Simulation summary

At the PBEsol + Boltzmann transport with a constant mean free path level, La2Ni2I in P-6m2 (r2SCAN structure) (remark: not checked against measurements; without dispersion, so weakly bound layers or chains may lie too far apart) shows a transverse orbital magnetoresistance Δρ/ρ at Bλ = 100 T nm (averaged over three axes) of 2.3 %, a transverse orbital magnetoresistance Δρ/ρ at Bλ = 1000 T nm (averaged over three axes) of 57 %, an orbital LMR at B × MFP = 100 T nm (mean of three axes) of 0.62 % and an orbital LMR at B × MFP = 1000 T nm (mean of three axes) of 12 %.
At the HSE06 + Boltzmann transport with a constant mean free path level, V3B4 in #71 (r2SCAN-optimized geometry with lattice parameters a < b < c) (remark: not checked against measurements) shows a transverse orbital magnetoresistance Δρ/ρ at Bλ = 100 T nm (averaged over three axes) of 1.3 %, a transverse orbital magnetoresistance Δρ/ρ at Bλ = 1000 T nm (averaged over three axes) of 35 %, an orbital LMR at B × MFP = 100 T nm (mean of three axes) of 0.75 % and an orbital LMR at B × MFP = 1000 T nm (mean of three axes) of 16 %.
According to r2SCAN with spin–orbit coupling + Boltzmann transport with a constant mean free path, InTi2C MAX phase (r2SCAN lattice parameters and atomic positions) (remark: not checked against measurements) has a transverse orbital magnetoresistance Δρ/ρ at Bλ = 100 T nm (averaged over three axes) of 1.6 %, a transverse orbital magnetoresistance Δρ/ρ at Bλ = 1000 T nm (averaged over three axes) of 54 %, an orbital LMR at B × MFP = 100 T nm (mean of three axes) of 0.10 % and an orbital LMR at B × MFP = 1000 T nm (mean of three axes) of 1.9 %.
According to LAK + Boltzmann transport with a constant mean free path, BaPtSn3 in I4mm (r2SCAN structure) (remark: not checked against measurements) has a transverse orbital magnetoresistance Δρ/ρ at Bλ = 100 T nm (averaged over three axes) of 1.9 %, a transverse orbital magnetoresistance Δρ/ρ at Bλ = 1000 T nm (averaged over three axes) of 48 %, an orbital LMR at B × MFP = 100 T nm (mean of three axes) of 0.98 % and an orbital LMR at B × MFP = 1000 T nm (mean of three axes) of 16 %.
According to r2SCAN with spin–orbit coupling + Boltzmann transport with a constant mean free path, InRuSc2 in #123 (r2SCAN lattice parameters and atomic positions) (remark: not checked against measurements) has a transverse orbital magnetoresistance Δρ/ρ at Bλ = 100 T nm (averaged over three axes) of 1.0 %, a transverse orbital magnetoresistance Δρ/ρ at Bλ = 1000 T nm (averaged over three axes) of 31 %, an orbital LMR at B × MFP = 100 T nm (mean of three axes) of 0.15 % and an orbital LMR at B × MFP = 1000 T nm (mean of three axes) of 2.6 %.
According to HSE06 + Boltzmann transport with a constant mean free path, AlB2-type niobium diboride in #191 (r2SCAN lattice parameters and atomic positions) (remark: not checked against measurements) has a transverse orbital magnetoresistance Δρ/ρ at Bλ = 100 T nm (averaged over three axes) of 1.0 %, a transverse orbital magnetoresistance Δρ/ρ at Bλ = 1000 T nm (averaged over three axes) of 24 %, an orbital LMR at B × MFP = 100 T nm (mean of three axes) of 0.40 % and an orbital LMR at B × MFP = 1000 T nm (mean of three axes) of 13 %.
At the PBEsol + Boltzmann transport with a constant mean free path level, Cd3In in Pm-3m (r2SCAN structure) (remark: not checked against measurements; the lattice has imaginary phonons at 295 K in one or more functionals) shows a transverse orbital magnetoresistance Δρ/ρ at Bλ = 100 T nm (averaged over three axes) of 2.4 %, a transverse orbital magnetoresistance Δρ/ρ at Bλ = 1000 T nm (averaged over three axes) of 51 %, an orbital LMR at B × MFP = 100 T nm (mean of three axes) of 1.8 % and an orbital LMR at B × MFP = 1000 T nm (mean of three axes) of 33 %.
At the PBEsol + Boltzmann transport with a constant mean free path level, NaCl-type scandium antimonide (r2SCAN lattice parameters and atomic positions) (remark: not checked against measurements; without dispersion, so weakly bound layers or chains may lie too far apart) shows a transverse orbital magnetoresistance Δρ/ρ at Bλ = 100 T nm (averaged over three axes) of 1.1 %, a transverse orbital magnetoresistance Δρ/ρ at Bλ = 1000 T nm (averaged over three axes) of 60 %, an orbital LMR at B × MFP = 100 T nm (mean of three axes) of 0.11 % and an orbital LMR at B × MFP = 1000 T nm (mean of three axes) of 2.1 %.
According to HSE06 + Boltzmann transport with a constant mean free path, hafnium tritelluride in #11 (r2SCAN-optimized geometry with lattice parameters b < a < c) (remark: not checked against measurements; without dispersion, so weakly bound layers or chains may lie too far apart) has a transverse orbital magnetoresistance Δρ/ρ at Bλ = 100 T nm (averaged over three axes) of 2.5 %, a transverse orbital magnetoresistance Δρ/ρ at Bλ = 1000 T nm (averaged over three axes) of 51 %, an orbital LMR at B × MFP = 100 T nm (mean of three axes) of 1.0 % and an orbital LMR at B × MFP = 1000 T nm (mean of three axes) of 14 %.
At the LAK + Boltzmann transport with a constant mean free path level, B2 ZnAu (r2SCAN lattice parameters and atomic positions) (remark: not checked against measurements; the lattice has imaginary phonons at 295 K in one or more functionals) shows a transverse orbital magnetoresistance Δρ/ρ at Bλ = 100 T nm (averaged over three axes) of 0.38 %, a transverse orbital magnetoresistance Δρ/ρ at Bλ = 1000 T nm (averaged over three axes) of 15 %, an orbital LMR at B × MFP = 100 T nm (mean of three axes) of 0.15 % and an orbital LMR at B × MFP = 1000 T nm (mean of three axes) of 5.9 %.
According to PBEsol + Boltzmann transport with a constant mean free path, Nb7As4 in #12 (r2SCAN-relaxed structure, b < c < a) (remark: not checked against measurements) has a transverse orbital magnetoresistance Δρ/ρ at Bλ = 100 T nm (averaged over three axes) of 6.0 %, a transverse orbital magnetoresistance Δρ/ρ at Bλ = 1000 T nm (averaged over three axes) of 110 %, an orbital LMR at B × MFP = 100 T nm (mean of three axes) of 3.6 % and an orbital LMR at B × MFP = 1000 T nm (mean of three axes) of 51 %.
At the PBEsol + Boltzmann transport with a constant mean free path level, β-tungsten monoboride in #63 (DFT-r2SCAN optimised structure, c0 < a0 < b0) (remark: not checked against measurements) shows a transverse orbital magnetoresistance Δρ/ρ at Bλ = 100 T nm (averaged over three axes) of 0.88 %, a transverse orbital magnetoresistance Δρ/ρ at Bλ = 1000 T nm (averaged over three axes) of 25 %, an orbital LMR at B × MFP = 100 T nm (mean of three axes) of 0.48 % and an orbital LMR at B × MFP = 1000 T nm (mean of three axes) of 14 %.
At the r2SCAN + Boltzmann transport with a constant mean free path level, PtBaAs2 in #63 (DFT-r2SCAN optimised structure, c0 < a0 < b0) (remark: not checked against measurements) shows a transverse orbital magnetoresistance Δρ/ρ at Bλ = 100 T nm (averaged over three axes) of 2.4 %, a transverse orbital magnetoresistance Δρ/ρ at Bλ = 1000 T nm (averaged over three axes) of 61 %, an orbital LMR at B × MFP = 100 T nm (mean of three axes) of 1.4 % and an orbital LMR at B × MFP = 1000 T nm (mean of three axes) of 26 %.
At the r2SCAN with spin–orbit coupling + Boltzmann transport with a constant mean free path level, RuLaSi2 in #11 (r2SCAN-optimized geometry with lattice parameters b < a < c) (remark: not checked against measurements) shows a transverse orbital magnetoresistance Δρ/ρ at Bλ = 100 T nm (averaged over three axes) of 1.1 %, a transverse orbital magnetoresistance Δρ/ρ at Bλ = 1000 T nm (averaged over three axes) of 33 %, an orbital LMR at B × MFP = 100 T nm (mean of three axes) of 0.52 % and an orbital LMR at B × MFP = 1000 T nm (mean of three axes) of 13 %.
At the r2SCAN + Boltzmann transport with a constant mean free path level, hcp titanium (r2SCAN lattice parameters and atomic positions) (remark: not checked against measurements; the lattice has imaginary phonons at 295 K in one or more functionals) shows a transverse orbital magnetoresistance Δρ/ρ at Bλ = 100 T nm (averaged over three axes) of 0.29 %, a transverse orbital magnetoresistance Δρ/ρ at Bλ = 1000 T nm (averaged over three axes) of 18 %, an orbital LMR at B × MFP = 100 T nm (mean of three axes) of 0.072 % and an orbital LMR at B × MFP = 1000 T nm (mean of three axes) of 2.4 %.
According to LAK + Boltzmann transport with a constant mean free path, Ni4YSi in #65 (DFT-r2SCAN optimised structure, c0 < a0 < b0) (remark: not checked against measurements) has a transverse orbital magnetoresistance Δρ/ρ at Bλ = 100 T nm (averaged over three axes) of 1.6 %, a transverse orbital magnetoresistance Δρ/ρ at Bλ = 1000 T nm (averaged over three axes) of 45 %, an orbital LMR at B × MFP = 100 T nm (mean of three axes) of 0.89 % and an orbital LMR at B × MFP = 1000 T nm (mean of three axes) of 23 %.